Simulation summary

According to DFT-HSE06, CaSc7V7O32S (space group Fmm2, orthorhombic) has a formation energy of -2.90 eV atom⁻¹. At the r²SCAN+rVV10 level, Zr2Hf2CsN5 (space group R-3m, rhombohedral) (spin-restricted) shows a formation energy of -1.73 eV atom⁻¹. At the DFT-r2SCAN level, BiBTeO5 (space group P-1, triclinic) shows a formation energy of -1.52 eV atom⁻¹. At the DFT-r2SCAN level, W4Ti14B4C17 (space group R-3m, rhombohedral) shows a formation energy of -0.75 eV atom⁻¹. At the r²SCAN+rVV10 level, SnIrRhTe (space group Pmn21, orthorhombic) shows a formation energy of -0.26 eV atom⁻¹. At the DFT-r2SCAN level, OsY (space group Pm-3m, cubic) shows a formation energy of -0.01 eV atom⁻¹. When Mg3Si2O9H4 (chrysotile, antigorite) is measured, the formation enthalpy is -4360 kJ/mol (298.15 K). At the DFT-r2SCAN level, lizardite-1T (Mg3Si2O9H4) shows a formation energy of -2.43 eV atom⁻¹. According to r²SCAN+rVV10, In2Ge2TeSe (space group R3m) has a formation energy of -0.33 eV atom⁻¹. According to r²SCAN+U, MnFeRhSb2P6O24 (space group R3, rhombohedral) has a formation energy of -2.13 eV atom⁻¹. According to DFT-r2SCAN, Ga16Pt16Ta15Ti (space group I-43m, cubic) has a formation energy of -0.69 eV atom⁻¹. At the DFT-r2SCAN level, AgPt (space group P4/mmm, tetragonal) shows a formation energy of 0.02 eV atom⁻¹. According to DFT-r2SCAN, MnZrSi (space group Pnma, orthorhombic) has a formation energy of -0.77 eV atom⁻¹. At the DFT-r2SCAN level, Pt2Si3 (space group R3m, rhombohedral) shows a formation energy of -0.35 eV atom⁻¹. According to DFT-r2SCAN, Pt12Y3K2Rb (space group P-3m1, trigonal) has a formation energy of -0.77 eV atom⁻¹. At the r²SCAN+U level, MnSrSeO6 (space group P312, trigonal) shows a formation energy of -1.83 eV atom⁻¹. According to DFT-r2SCAN, CsSc4FeOsTe2 (space group P4/mmm) has a formation energy of -0.80 eV atom⁻¹. According to r²SCAN+rVV10, Ca8Sr3Ba5Si8 (space group Pm, monoclinic) has a formation energy of -0.55 eV atom⁻¹. According to DFT-r2SCAN, PbHf2SiO8 (space group I-42m) has a formation energy of -2.81 eV atom⁻¹. At the r²SCAN+rVV10 level, NaH3N4O12 (space group R3, rhombohedral) shows a formation energy of -0.62 eV atom⁻¹. According to r²SCAN+rVV10, Ru2SnP2 (space group I4/mmm) has a formation energy of -0.36 eV atom⁻¹. At the DFT-r2SCAN level, Hf9Na2N12 (space group C2/m, monoclinic) shows a formation energy of -1.71 eV atom⁻¹. According to revTPSS, Mo4TaTi (space group P4/mmm, tetragonal) has a formation energy of -0.16 eV atom⁻¹. According to r²SCAN+rVV10, Ca3Al2As4 (space group C2/c) has a formation energy of -1.15 eV atom⁻¹. According to r²SCAN+rVV10, ThCeO4 (space group P-3m1, trigonal) has a formation energy of -3.94 eV atom⁻¹.